Simulation summary

At the r2SCAN level, Ba2Ge5Si3O18 [P-6] shows an energy offset between the first and second valence bands of 0.08 eV.
According to r2SCAN, NH4RbBr2 [I4_1/amd] has an energy offset between the first and second valence bands of 0.00 eV.
At the r2SCAN level, RhSbS3 [Pnma] shows an energy offset between the first and second valence bands of 0.24 eV.
At the r2SCAN level, Fr2PbF8 [C2/m] shows an energy offset between the first and second valence bands of 0.00 eV.
According to r2SCAN+rVV10, NaAu3ZrSe4 [P-43m] has an energy offset between the first and second valence bands of 0.00 eV.
According to r2SCAN, beta-Mg3As2 [P-3m1] has an energy offset between the first and second valence bands of 0.41 eV.
At the r2SCAN+rVV10 level, BaSr2Bi2 [P-3m1] shows an energy offset between the first and second valence bands of 0.35 eV.
At the r2SCAN+rVV10 level, AgIn3Te4 [P-4m2] shows an energy offset between the first and second valence bands of 0.20 eV.
At the r2SCAN+rVV10 level, Cs3SbS4 [Pnma] shows an energy offset between the first and second valence bands of 0.00 eV.
At the r2SCAN level, AuIrS2 [P6_3/mmc] shows an energy offset between the first and second valence bands of 0.03 eV.
According to r2SCAN, K3PtHS2O6Cl2 [Cmc21] has an energy offset between the first and second valence bands of 0.00 eV.
According to r2SCAN, GeS (germanium monosulfide) [P2_12_12_1] has an energy offset between the first and second valence bands of 0.00 eV.
At the r2SCAN level, Li3SrNbN3 [R-3] shows an energy offset between the first and second valence bands of 0.13 eV.
According to r2SCAN, Ba2MoO5 [Pna21] has an energy offset between the first and second valence bands of 0.00 eV.
At the r2SCAN level, KNaLaTaO5 [P4/nmm] shows an energy offset between the first and second valence bands of 0.00 eV.
At the r2SCAN+rVV10 level, C13H9ClOS [P2_1] shows an energy offset between the first and second valence bands of 0.00 eV.
According to r2SCAN+rVV10, C17H16O4S2 [C2/c] has an energy offset between the first and second valence bands of 0.00 eV.
According to r2SCAN+rVV10, Cs2SnBr2Cl2 [I4/mmm] has an energy offset between the first and second valence bands of 2.36 eV.
At the r2SCAN+rVV10 level, C12H15FN2O4 [C2] shows an energy offset between the first and second valence bands of 0.00 eV.
At the r2SCAN+rVV10 level, KTl3In2Br6 [C2/m] shows an energy offset between the first and second valence bands of 0.27 eV.
At the r2SCAN level, LaOBr (lanthanum oxybromide) [P4/nmm] shows an energy offset between the first and second valence bands of 0.00 eV.
At the r2SCAN level, Li8PdO6 [R-3] shows an energy offset between the first and second valence bands of 0.10 eV.
At the r2SCAN level, TmPaGe2O8 [I-4m2] shows an energy offset between the first and second valence bands of 0.00 eV.
According to r2SCAN+U+rVV10, C2H10CrN2O4 [P2_12_12_1] has an energy offset between the first and second valence bands of 0.00 eV.
At the r2SCAN level, SnSi(PO4)2 [C2/m] shows an energy offset between the first and second valence bands of 0.58 eV.
At the r2SCAN level, CaCd4F10 [I4/mmm] shows an energy offset between the first and second valence bands of 0.03 eV.
At the r2SCAN+rVV10 level, KCaIBr2 [Cmcm] shows an energy offset between the first and second valence bands of 0.00 eV.
According to r2SCAN, Sr6BiAl(BO3)6 [R-3] has an energy offset between the first and second valence bands of 0.39 eV.
At the r2SCAN level, BiAlTeO6 [P312] shows an energy offset between the first and second valence bands of 1.23 eV.
At the r2SCAN+rVV10 level, Cs2PtI2Cl4 [I4/mmm] shows an energy offset between the first and second valence bands of 0.22 eV.
According to r2SCAN+rVV10, C10H10N4OS [P-1] has an energy offset between the first and second valence bands of 0.16 eV.
At the r2SCAN level, skutterudite Co2Ge3S3 [R-3] shows an energy offset between the first and second valence bands of 0.68 eV.